First-principles data

1. monoclinic ZnC4O4·2H2O [C2/c]: DFT (r2SCAN) highest polar longitudinal frequency 3564 cm-1